Calculated properties

Crystal  Symmetry  Method  Result
tetragonal EuCaLi2F8  I-4  r2SCAN shifted to the HSE06 gap  refractive index for 589 nm light polarised normal to the c axis 1.28; real part of the refractive index for E ∥ c at 589 nm 1.15
orthorhombic SnPd2Ba2  Fdd2  r2SCAN  abs(CQ) for Pd 204 MHz; highest pure quadrupole resonance frequency of palladium 57.4 MHz; zz component of the Sn electric-field-gradient tensor in its principal axis system -5.39 ×10²¹ V/m²; asymmetry parameter η of the Sn EFG tensor 0.23